Calculated properties

## orthorhombic Cd₂Zn₃Se₄Te in Imm2, +3% equibiaxial strain in (001)
DFT-PBE results
hole effective mass (harmonic mean over directions): 0.176 m_0
strain-induced change in total energy: 7.725 meV per atom
mean in-plane stress σ∥ (positive = tensile): 1.558 GPa

## orthorhombic TiGeO₄ in Pmmm, +1% strain applied along the [100] axis
DFT-PBE results
hole effective mass (harmonic mean over directions): 1.734 m_0
strain-induced change in total energy: 1.132 meV per atom
stress along the uniaxial loading direction (positive for tension): 3.648 GPa

## Al5P2As3 in R3m
DFT (LDA) results
hole effective mass (harmonic mean over directions): 0.281 m_0

## rhombohedral Sr₂LaRuO₆ in R3̄, +3% equibiaxial strain in (112̄0)
DFT-PBE results
remark: doubtful
hole effective mass (harmonic mean over directions): 2.949 m_0

## trigonal In₂AlP₂As in P3m1
DFT-PBEsol results
hole effective mass (harmonic mean over directions): 0.108 m_0

## orthorhombic tridymite (SiO2) in C2221, -0.5% uniaxial strain along [100]
DFT (r2SCAN) results
remark: doubtful
hole effective mass (harmonic mean over directions): 2.397 m_0

## Ga2TeSe in P-6m2, P-6m2 order with 5% unlike pairs
r²SCAN+rVV10 results
hole effective mass (harmonic mean over directions): 0.208 m_0

## Mg2Zn3O5 in Cm, +4.5% shear strain between [010] and [001]
PBEsol+D3(BJ) results
hole effective mass (harmonic mean over directions): 0.769 m_0

## monoclinic AgZn₂GaO₄ in P2/m, -1.2% strain applied along the [001] axis
DFT-PBEsol results
hole effective mass (harmonic mean over directions): 0.597 m_0
strain-induced change in total energy: 0.533 meV per atom
stress along the uniaxial loading direction (positive for tension): -1.203 GPa

## tetragonal K₂BaGeO₄ in I4̄, external pressure of 12 GPa
AM05 results
hole effective mass (harmonic mean over directions): 1.778 m_0

## tetragonal Pb₃ZrTi₂O₉ in P4/mmm
DFT (r2SCAN) results
hole effective mass (harmonic mean over directions): 0.453 m_0

## rock-salt RbI in Fm-3m
rSCAN results
hole effective mass (harmonic mean over directions): 1.199 m_0

## orthorhombic Pb₂ZrTiO₆ in Pmm2
optB86b-vdW results
remark: doubtful
hole effective mass (harmonic mean over directions): 0.529 m_0

## trigonal Ga₃AlP₄ in P3m1
DFT-PBEsol results
hole effective mass (harmonic mean over directions): 0.286 m_0

## rhombohedral GaBN₂ in R3m, external pressure of 5 GPa
DFT (r2SCAN) results
hole effective mass (harmonic mean over directions): 0.576 m_0

## tetragonal Ba₂SrTi₃O₉ in P4mm, +2.4% equibiaxial strain in (001)
DFT-PBEsol results
remark: doubtful
hole effective mass (harmonic mean over directions): 1.157 m_0

## HfGeO4 in P-4m2
DFT (r2SCAN) results
remark: doubtful
hole effective mass (harmonic mean over directions): 1.653 m_0

## Ruddlesden-Popper Sr₂ZrO₄, external pressure of 4 GPa
MS2 results
hole effective mass (harmonic mean over directions): 1.473 m_0

## Li2BaTa2O7 in I4/mmm, -1.5% uniaxial strain along [110]
DFT-PBEsol results
remark: doubtful
hole effective mass (harmonic mean over directions): 1.371 m_0

## SnGe4Te5 in Cm
GLLB-SC results
hole effective mass (harmonic mean over directions): 0.194 m_0

## trigonal MgCdHgSe₃ in P3m1, +0.8% equibiaxial strain in (112̄0)
DFT (r2SCAN) results
hole effective mass (harmonic mean over directions): 0.201 m_0
strain-induced change in total energy: 0.802 meV per atom
mean in-plane stress σ∥ (positive = tensile): 0.615 GPa

## W3MoSe4Te4 in Pm, +1.2% uniaxial strain along [100]
rev-vdW-DF2 results
hole effective mass (harmonic mean over directions): 1.276 m_0
strain-induced change in total energy: 1.396 meV per atom
stress along the uniaxial loading direction (positive for tension): 1.647 GPa

## Ga5P2As3 in R3m
DFT-PBEsol results
hole effective mass (harmonic mean over directions): 0.125 m_0

## rhombohedral Li₂GeTeO₆ in R3, -1% equibiaxial strain in (112̄0)
GLLB-SC results
remark: doubtful
hole effective mass (harmonic mean over directions): 2.278 m_0

## monoclinic CsRb₃Se₆ in Cm, -4.5% equibiaxial strain in (001)
DFT-PBEsol results
hole effective mass (harmonic mean over directions): 1.338 m_0
strain-induced change in total energy: 14.89 meV per atom
mean in-plane stress σ∥ (positive = tensile): -1.571 GPa

## monoclinic GaTaO₄ in C2
DFT (LDA) results
remark: doubtful
hole effective mass (harmonic mean over directions): 4.918 m_0

## W2Mo2SSe7 in Pm, +1.5% biaxial strain in the (001) plane
GFN1-xTB (tight binding) results
remark: doubtful: it relaxed to a cell whose proportions differ from the given one's by over 8%
hole effective mass (harmonic mean over directions): 0.609 m_0
strain-induced change in total energy: 4.750 meV per atom
mean in-plane stress σ∥ (positive = tensile): 2.584 GPa

## monoclinic BaPO₃ in P2₁/c, -1.5% strain applied along the [100] axis
DFT-PBE results
hole effective mass (harmonic mean over directions): 3.247 m_0
strain-induced change in total energy: 0.469 meV per atom
stress along the uniaxial loading direction (positive for tension): -0.546 GPa

## rhombohedral NaLiTa₂O₆ in R3
DFT-PBE results
hole effective mass (harmonic mean over directions): 2.671 m_0
G_Hill: 71.65 GPa
Young's modulus (Voigt–Reuss–Hill average): 175.6 GPa
stiffness matrix element C11: 204.6 GPa
stiffness matrix element C12: 41.16 GPa

## tetragonal BaAl₂ZrO₆ in P4/mmm
DFT-PBEsol results
hole effective mass (harmonic mean over directions): 1.947 m_0

## cubic CsGeBr₃
DFT-PBEsol results
hole effective mass (harmonic mean over directions): 0.038 m_0

## Sr4AlSbO8 in C2/m
DFT-PBE results
hole effective mass (harmonic mean over directions): 2.684 m_0
G_Hill: 68.83 GPa
Young's modulus (Voigt–Reuss–Hill average): 171.4 GPa